Si0.5Ge0.5(100) with Si–OH and Ge–H on every dimer, alternating between the two sides of the row, etch step (*Ge)(*GeH)(*Si)Si(OH) + H2O(g) → (*GeH)(*Si)Si(OH)2 + *GeH (H2O breaking the Si-Ge back bond), Si site with initial bond lengths Si–O 1.66 Å, Si–Si 2.36 Å, Si–Ge 2.39 and 2.47 Å, cleavage of the 2.39 Å bond, 1.22 nm² surface cell / HSE06-D3(BJ)//r2SCAN+rVV10 (remark: not checked against measurements; one random arrangement of the alloy) / reactant adsorption energy (negative if bound): -0.65 eV / E(product) − E(separated reactants): -0.14 eV / reaction energy ΔE at the best site identified (product minus isolated reactants): -0.23 eV